[PET-OMat-S (machine-learned potential)] MnFe2Ni3 (P4/mmm): bulk modulus B = 154 GPa